{"formula": "gas-phase adduct of RhCl(PF₃)₂ with HCOOH preceding protonolysis to Rh(HCOO)(PF₃)₂ and HCl", "case": "multiplicity: singlet", "xc": "PBE0-D3(BJ)//ωB97X-D3(BJ)", "remark": "not checked against measurements", "enthalpy relative to the separated reactants at 298 K [kJ/mol]": -125.3}
{"formula": "pre-reaction complex of the gas-phase addition WO₂Cl₂ + HCHO → W(HCOO)(OH)Cl₂", "case": "multiplicity: singlet", "xc": "ωB97M-V//ωB97X-D3(BJ)", "remark": "not checked against measurements; strong spin-orbit coupling is left out", "enthalpy relative to the separated reactants at 298 K [kJ/mol]": -42.1}